Computed values

| Compound | Symmetry | Case | Method | Remark | Result |
|---|---|---|---|---|---|
| Ti2TaCu6 | P6/mmm | - | EAM (force field) | without LO-TO splitting | highest zone-center phonon 254 cm⁻¹ |
| Ni2Cu3 | Immm | - | SCAN+rVV10 | doubtful | spin polarisation near the Fermi level -56.28 % |
| TbPtP | F-43m | - | BEEF-vdW | - | lowest optical phonon at the zone centre (negative if imaginary) 96.76 cm⁻¹ |
| InAl3P4 | Fmmm | fixed InAl3As4 cell | HSE06 | - | calculated band gap 0.0 eV |